Calculated properties

According to DFT-r2SCAN, a dilute Sb solute in CoB (Pnma) has an E_sol(Sb_B) of 6.60 eV, a ΔH_sol(Sb on B site) at saturation of 6.79 eV, a Sb_B defect relaxation volume ΔV_rel of 18.3 Å³ and an Eb(Sb_B–vacancy) of 2.71 eV.